Formula	System	Theory	Remark	Result
clean, 2×1-reconstructed (001) face of silicon	band of the symmetric Si-C stretch of CH bonded to three Si (mixed with the Si-P stretch of PH2 bonded to Si; one mode per cell) at the reacting site after the step PH3(g) → PH2* + H* (at the two atoms of one dimer (bare Si and bare C)), supercell cross-section 2.4 nm²	rev-vdW-DF2	the product may have lower forms	mean length of the bonds involved in the stretch 1.966 Å
monoclinic hafnium oxide	W–C complex (W_Hf–C_O), charge +1, spin 1/2, on the O site with 4 Hf at a mean 2.20 Å, about C1 symmetry, nucleus: O with 3 Hf at 2.15 to 2.29 Å and 1 W at 2.25 Å, 2.56 Å from the atom with the most spin	HSE	this charge is never the stable one	¹⁷O hyperfine coupling (Axx + Ayy + Azz)/3 -17.7 MHz; anisotropic part b of the ¹⁷O hyperfine interaction (A∥ = a_iso + 2b) -5.40 MHz; ¹⁷O CQ -2.57 MHz; asymmetry parameter η 0.35; spin-up minus spin-down electron count in the atom's Voronoi cell 0.033 electrons; s-orbital spin population in the atom's PAW sphere 0.002 electrons
non-crystalline Ga2O3	O atom (bonded to 4 Ga; to 3 Ga without the defect; 2.78 Å from the defect) at an O vacancy (charge +2; the missing O was bonded to 3 Ga; nearest metals Ga at 1.9 Å, Ga at 2.2 Å, Ga at 2.9 Å, Ga at 3.0 Å and Ga at 3.2 Å)	r²SCAN	not checked against measurements; a learned potential made the glass; includes a lasting rearrangement of the glass; without the cell's charged background, about 0.2 eV higher per unit of positive charge; with the core hole its sign may differ	initial-state O 1s core-level shift (CLS) from the mean O binding energy in the defect-free film 0.49 eV; initial-state oxygen 1s core-electron binding energy minus that of the same atom without the defect 0.20 eV
zinc blende indium phosphide	Ni atom occupying an In lattice site (Ni_In), net spin moment: 3 μB for charge 0, 2 μB for charge -1	HISS	a lower electronic state was found; such values missed their lab check	energy released on relaxing charge state 0 from the equilibrium geometry of charge state -1 to its own 0.13 eV; dimensionless Huang–Rhys coupling constant S for the defect relaxing in charge state 0 from its charge -1 geometry 8.1; effective phonon frequency ħΩ for charge state 0 in the 0/-1 configuration coordinate diagram 14 meV; energy released on relaxing charge state -1 from the equilibrium geometry of charge state 0 to its own 0.10 eV; dimensionless Huang–Rhys coupling constant S for the defect relaxing in charge state -1 from its charge 0 geometry 5.7; effective phonon frequency ħΩ for charge state -1 in the 0/-1 configuration coordinate diagram 15 meV
gas-phase DEA pathway from ScCl2(NiPr2) to the fragment anion NiPr2⁻ and its neutral counterpart ScCl2	-	PBE0-D3(BJ)//ωB97X-D3(BJ)	not checked against measurements	0 K thermochemical limit for the reaction 3.37 eV
amorphous In-Ga-Zn-O (In:Ga:Zn = 5:1:6)	O atom (bonded to 2 In and 1 Zn; to 3 In and 1 Zn without the defect; 2.53 Å from the defect) at an O vacancy holding one H (charge -1; as H on metal; the missing O was bonded to 3 In and 1 Zn; nearest metals Zn at 1.7 Å, In at 1.9 Å, In at 2.7 Å, Zn at 3.1 Å and In at 3.2 Å)	HSE06 on r2SCAN geometries	such values missed their lab check; a learned potential made the glass; metals trap two of the electrons, and in HSE06 such forms are almost never as stable as charge +1	¹⁷O NMR quadrupolar coupling parameter C_Q -3.29 MHz
gas-phase ligand exchange between InHCl2 and SiH4 to form InH2Cl and SiH3Cl	-	CCSD(T)//ωB97X-D3(BJ)	not checked against measurements	reaction enthalpy ΔHr (298 K) 24.8 kJ/mol
2H-aluminum nitride	Hf–Ge complex (Hf_Al–Ge_Al), charge -1, spin 1/2, about Cs symmetry, nucleus: N with 3 Al at 1.86 to 1.89 Å and 1 Hf at 2.11 Å, 2.11 Å from the atom with the most spin, mean of 2 alike	HSE	-	isotropic ¹⁴N hfcc 1.64 MHz; ¹⁴N anisotropic hyperfine constant b (A∥ = a + 2b) 1.46 MHz; e²Qq/h (¹⁴N) -0.85 MHz; asymmetry parameter η 0.52; spin-up minus spin-down electron count in the atom's Voronoi cell 0.043 electrons; s-orbital spin population in the atom's PAW sphere 0.001 electrons